OCHCHCO(ads) → OCCHCO(ads) + H(ads) on the Rh(100) surface / r2SCAN+rVV10//rev-vdW-DF2 (remark: not checked against measurements) / reaction energy at infinite separation of the adsorbed species: 0.24 eV
(101) surface of α-cristobalite SiO2 with 4.9 Q³ silanols per nm², reaction In-O-H* + InMe3 → In-O-InMe2* + CH4 (next cycle's ligand exchange; following O-H* + InMe3 → O-InMe2* + CH4 and then O-InMe2* + H2O → O-InMe(OH)* + CH4 and then O-InMe(OH)* + H2O → O-In(OH)2* + CH4; the grafted In is bonded to one O and one OH of the surface), simulation box cross-sectional area: 1.63 nm2 / transition-state theory on rev-vdW-DF2//r2SCAN+rVV10 (remark: r2SCAN+rVV10 missed its lab check on barriers; the reference surface relaxed to a lower form; the starting fragment isn't quite the equation's) / log10 of the rate constant (s⁻¹) for reaction from the adsorbed state at 300 °C: 6.9 / log10 of the rate constant (s⁻¹) for reaction from the adsorbed state at 400 °C: 7.7
amorphous Ga-Zn oxide (Ga:Zn = 1:2), O atom (bonded to 1 Ga and 3 Zn; 3.89 Å from the defect) at an O vacancy (charge 0; the missing O was bonded to 2 Ga and 1 Zn; nearest metals Zn at 1.5 Å, Ga at 1.9 Å, Ga at 2.4 Å, Zn at 3.2 Å and Zn at 3.4 Å) / r²SCAN (remark: such values missed their lab check; a learned potential made the glass; the sign means little, as η is near 1) / ¹⁷O C_Q: -1.98 MHz / EFG tensor asymmetry: 0.91
[Ti(C3H2O4)2(OH)2]²⁻(aq), octahedral, singlet, ligand bound by 4 carboxyl O; ligand, in any protonation state: malonate / ωB97M-V/SMD//B3LYP-D4 with no outer waters / highest occupied MO energy: -9.919 eV / lowest unoccupied MO energy (orbital may be spatially diffuse): 0.458 eV / continuum solvation free energy ΔG_solv: -713.6 kJ/mol / electric dipole moment μ (centre-of-mass origin): 0.18 D
orthorhombic Si2 Ti1 (Cmcm), Br at an interstitial site, Br kicks out one Si and occupies its site, HBr and H2 partial pressures of 1 bar each, neglecting compound formation / r2SCAN+rVV10 on rescaled r2SCAN geometries (remark: not checked against measurements; the lowest interstitial has a host atom off its site, which may take a high barrier to reach) / log10 of the bromine solubility (atoms per host atom) at 100 °C: -110.4 / log10 of the bromine solubility (atoms per host atom) at 400 °C: -63.5 / log10 of the bromine solubility (atoms per host atom) at 800 °C: -41.6
W(C6H6)2 surface species on an WSi2(112) slab (tetragonal, Si-terminated) / r2SCAN+rVV10//rev-vdW-DF2 (remark: the same calculation in rev-vdW-DF2 missed its lab check on binding energies) / adsorption free energy in the harmonic approximation at 200 °C and 10 Pa: 0.02 eV / adsorption free energy in the harmonic approximation at 300 °C and 10 Pa: 0.29 eV
zircon-type ZrSiO4, Mg replacing Si, optimal growth conditions for doping, Mg at -5.03 eV and Si at -7.11 eV on a chemical-potential scale where the pure elements are 0 / r2SCAN with HSE06 band edges + a polaron self-interaction correction (remark: not converged with the cell's size; not checked against measurements) / ΔEf(q = -1) with the Fermi energy at the VBM: 6.44 eV
cubic Y2O3 (Ia-3), F replacing O paired with a vacancy on the Y sublattice, charge -1, spin 1/2, on the Y site with 6 O at a mean 2.28 Å, about C1 symmetry, nucleus: O with 4 Y at 2.27 to 2.37 Å, 2.76 Å from the atom with the most spin / HSE06 (remark: this charge is never the stable one) / isotropic ¹⁷O HFCC: -5.95 MHz / anisotropic ¹⁷O hyperfine coupling constant b (A∥ = a + 2b): -7.29 MHz / electric quadrupole interaction constant eQV_zz/h of O-17: -0.55 MHz / asymmetry parameter of the electric-field-gradient (EFG) tensor: 0.61 / N↑ − N↓ in the atom's Voronoi cell: 0.040 electrons / net s-electron spin within the atom's projector augmented-wave sphere: 0.001 electrons